Computed values

AgAuI2 (Ibam) | HSEsol | average volume per atom: 36.1 Å³/atom
In5AsP4 (Cmc2_1) | r2SCAN+rVV10 | average volume per atom: 26.0 Å³/atom
Be3SiAs2Te2 (P-4m2) | r2SCAN | average volume per atom: 20.6 Å³/atom
Fe4Ni5Zn (P4/m) | r2SCAN | average volume per atom: 11.3 Å³/atom
ZnBe2Se3 (P3m1) | r2SCAN+rVV10 | average volume per atom: 18.8 Å³/atom
Cs2SiO2F2 (Pnma) | r2SCAN | average volume per atom: 21.3 Å³/atom
SiSeS (P3221) | r2SCAN | average volume per atom: 39.4 Å³/atom
Pd2Ag2Zn (I4/mmm) | r2SCAN | average volume per atom: 15.5 Å³/atom
Ti3O3N2 (Cmcm) | r2SCAN | average volume per atom: 11.4 Å³/atom
Dy10Se11S3 (P2/m) | r2SCAN+rVV10 | average volume per atom: 24.8 Å³/atom
YSc2O4 (Cmcm) | r2SCAN | average volume per atom: 11.8 Å³/atom
Tl2Sb2O(PO4)2 (P2_1) | r2SCAN | average volume per atom: 17.8 Å³/atom